{"compound": "Li4IrO5", "space_group": "I4/m, #87", "method": "HSE06", "average DOS within approximately ±0.4 eV of the Fermi level [states/eV per atom]": 0.238}
{"compound": "YNbN2", "space_group": "P63/mmc, #194", "system": "(11-20) surface plane, slab thickness = 7.9 Å", "method": "HISS", "remark": "doubtful", "calculated E_g [eV]": 0.24}